First-principles data

When La₃AlSn₃ in C2/m, #12 is calculated with DFT-r2SCAN, the ΔH_f is -0.79 eV per atom. We ran DFT-r2SCAN on Ba₂VSe₄ in P2₁/m, #11 and found that its shear modulus is 12 GPa and its Young's modulus is 32 GPa.